## Ir<sub>3</sub>Hf gate electrode on a-ZrO<sub>2</sub>
r²SCAN results
remark: a learned potential made the glass; this method failed a lab check: effective work function on HfO₂
effective work function: 4.44 eV